Computed values

CCSD(T)//ωB97X-D3(BJ) predicts that the bimolecular gas-phase abstraction step NH2 + SiHCl3 → NH3 + SiCl3 has a reaction enthalpy at 298 K of -57.8 kJ/mol.
DFT-r2SCAN gives germanium at the Σ7 (21-30)[0001] symmetric tilt grain boundary in hcp ruthenium (one solute atom per 0.61 nm²) (remark: only its sign was checked against measurements; the host has moments that may be an artifact) a Rice-Wang change in the work of separation per solute atom (negative if embrittling) (solute left where the cleavage finds it) of -1.04 eV and a change in the work of separation per area (solute left where the cleavage finds it) of -0.27 J/m².
HSE06-D3(BJ)//r2SCAN+rVV10 gives the reaction Si-H* + Ru(cymene)(chd) → Si-Ru(cymene)(chd·H)* (Ru(cymene)(chd) = (1,3-cyclohexadiene)(p-cymene)ruthenium) on Si(100)-2×1:H, with a single H on every dimer atom (1.18 nm² cell) (remark: not checked against measurements; the path runs on past a lower product) a reaction energy (from the separated reactants to the adsorbed products) of -0.93 eV.
DFT-r2SCAN gives Cl substituting for Al at the Σ9 (221)[1-10] symmetric tilt grain boundary in CsCl-type RuAl (most stable site, one solute atom per 0.80 nm²) a shortest Cl-Ru distance from the solute of 2.42 Å, a shortest Cl-Al distance from the solute of 3.01 Å, a Bader charge of the Cl solute of -0.52 e and a Voronoi volume of the Cl solute of 15.8 Å³.
r2SCAN+rVV10 predicts that N-substituted t-phase HfO2 (space group P42/nmc), 6.25% of anion sites N, 3.12% of O sites vacant for charge compensation (stress-free, Hf32O58N4 cell) (remark: the tetragonal cell is distorted, and is tetragonal only on average) has a mean Born effective charge of Hf of 5.18 e, a mean Born effective charge of O of -2.64 e and a mean Born effective charge of N of -3.19 e.
vdW-DF2 gives (1,3-cyclohexadiene)(methylcyclopentadienyl)iridium adsorbed on bare Ir(111) (coverage 0.98 per nm², intact) (remark: the same calculation in r2SCAN+rVV10 missed its lab check; partly dissociated, with a bond stretched by over 18%) an adsorption energy (negative if bound) of -1.69 eV.
r2SCAN+rVV10 predicts that the reaction Mg* + 2 Cl* + H(Me2amd)(g) → Mg vacancy + MgCl(Me2amd)(g) + HCl(g) (Me2amd = N,N'-dimethylacetamidinate) at a top Mg atom (originally bonded to 5 Cl) on (10-14) MgCl2 (1.56 nm² cell) (remark: this method missed its lab check on which materials etch) has an overall reaction energy per atom removed of 3.48 eV.
rev-vdW-DF2 predicts that the decomposition of surface-bound CH3CH(CH2)OH to surface-bound CH3C(CH2)OH and hydrogen adatom on Rh(111) (remark: not checked against measurements) has a reaction energy (each species adsorbed separately) of -0.36 eV.
DFT-r2SCAN predicts that an O vacancy plus added NH near the interface between amorphous HfO2 and the amorphous InGa3Zn2O8 beneath it (0.7 Å into the amorphous InGa3Zn2O8 from interface 1) (remark: one site in one model; a metastable level in HSE06; the glass itself may hold the carrier; the passivant doesn't stay bonded at the defect; the same calculation in HSE06 missed its lab check) has a transition level above valence band of amorphous InGa3Zn2O8 (+1/0) of 0.43 eV.
DFT-r2SCAN predicts that the Cl interstitial in Os-Al compound OsAl in Pm-3m has a relaxation volume (216-site supercell) of 21.3 Å³, a distance from the defect atom to the nearest Al atom of 2.11 Å and a Bader charge of the Cl defect atom of -1.08 e.
DFT-r2SCAN gives a Ga atom (bonded to 5 O; 3.56 Å from the defect) at interstitial H (charge -1; as a hydroxyl; nearest metals Ga at 2.4 Å, Ga at 2.7 Å, Ga at 3.6 Å, Ga at 3.7 Å and Ga at 3.7 Å) in amorphous Ga2O3 (remark: not checked against measurements; a learned potential made the glass; metals trap two of the electrons, and in HSE06 such forms are almost never as stable as charge +1; without the cell's charged background, about 0.2 eV higher per unit of positive charge; with the core hole its sign may differ) an initial-state Ga 1s binding-energy shift (relative to its element's mean in the defect-free film) of -0.01 eV and an initial-state Ga 1s binding-energy shift (relative to the same atom without the defect) of 0.11 eV.
ωB97M-V//ωB97X-D3(BJ) gives the reactant complex of the gas-phase ligand exchange NiCp2 + Al(CH3)3 → Ni(CH3)Cp + Al(CH3)2Cp (triplet) (remark: not checked against measurements) an enthalpy at 298 K relative to the separated reactants of -19.0 kJ/mol.
PBE0-D3(BJ)/SMD//B3LYP-D4 gives the process S(O)2(OH)(OOH) + Ge(OH)2(SiH3)2 → H2SO4 + Ge(OH)2(SiH3)(OSiH3) in the aqueous phase (undissociated molecules at 1 mol/L in pure water, no explicit solvent) (remark: checked against only a few measurements) a Gibbs energy of reaction at 25 °C of -456.8 kJ/mol.
DFT-r2SCAN predicts that Ti3B4 (titanium boride) in Immm (r2SCAN structure, axes a < b < c) has a mean Fermi velocity of 4.76 ×10⁵ m/s.
transition-state theory on optB88-vdW//r2SCAN+rVV10 predicts that the reaction [C2H5O]* + MoO2Cl2 → Cl* + [C2H5O]MoO2Cl at a full inhibitor layer of ethanol (bound by EtOH + OH* → C2H5O* + H2O; 4.5 per nm²), less one molecule per cell, on hydroxylated m-ZrO2(-111) with 4.5 bridging OH/nm² (1.33 nm² cell, gas at 10 Pa) (remark: not checked against measurements; no saddle was found; the products lie above the transition state; with estimated vibrations) has a log10 of the net rate per site in s⁻¹, ignoring competing reactions (250 °C) of 3.7, a log10 of the net rate per site in s⁻¹, ignoring competing reactions (400 °C) of 4.2 and a log10 of the net rate per site in s⁻¹, ignoring competing reactions (550 °C) of 4.1.
DFT-r2SCAN gives a Ga atom (bonded to 4 O; 3.56 Å from the defect) at an O vacancy (charge +2; the missing O was bonded to 1 In, 1 Ga and 1 Zn; nearest metals Ga at 1.9 Å, In at 2.1 Å, Zn at 2.3 Å, Zn at 3.2 Å and Zn at 3.3 Å) in amorphous In-Ga-Zn oxide (In:Ga:Zn = 1:1:4) (remark: not checked against measurements; a learned potential made the glass; includes a lasting rearrangement of the glass; without the cell's charged background, about 0.2 eV higher per unit of positive charge; with the core hole its sign may differ) an initial-state Ga 1s binding-energy shift (relative to its element's mean in the defect-free film) of 0.30 eV and an initial-state Ga 1s binding-energy shift (relative to the same atom without the defect) of 0.24 eV.